Calculated properties

(110) tetragonal Y₃Co₂Ni surface (P4/mmm), 4.7 Å thin film / GGA-PBEsol / surface energy: 1.14 J m-2
monoclinic ordered Sn₀.₅Ge₀.₅Te (C2) / WC / calculated E_LUMO − E_HOMO: 0.093 eV
rhombohedral Rb₂SrCr₂O₈ (R-3m) / r²SCAN (remark: doubtful) / directionally averaged hole effective mass (harmonic mean): 2.905 mₑ
Pd3Se (Cmcm), (110) surface, 13.6 Å film / BLYP / density of states N(E) averaged over approximately E_F ± 0.2 eV: 0.603 states/eV per atom
orthorhombic Sr₂Pt₄Ga₃As (C222), Ni incorporated on the Pt sublattice (site 1 of 3), substituted fraction x = 1/12 / SOGGA (remark: doubtful: it includes the strain energy of another functional's geometry) / substitutional energy: 1.02 eV
(100) tetragonal HfZrTa₂Si₂ surface (I4mm), 3.8 Å thin film / GGA-PBEsol / density of states N(E) averaged over approximately E_F ± 0.2 eV: 1.349 states/eV per atom
tetragonal Zr₃Pd₂Zn (P4mm), In incorporated on the Pd sublattice (13-fold site), substituted fraction x = 1/8 / r2SCAN+SOC / density of states N(E) averaged over approximately E_F ± 0.4 eV: 0.687 states/eV per atom
Ti4TaNb3C8 (C2/m), neutral Ta-on-Ti antisite (site 1 of 2), 48-atom cell / r²SCAN / mean outward displacement of first-shell atoms from the defect site: 0.012 angstrom / maximum atomic displacement in the host lattice: 0.021 angstrom